Calculated properties

Within HSE06+D3(BJ), ordered InTe₀.₅Se₀.₅ (P1) is found to have a ΔH_mix relative to InSe (C2/m) and InTe (C2/m) of 15.58 meV per atom.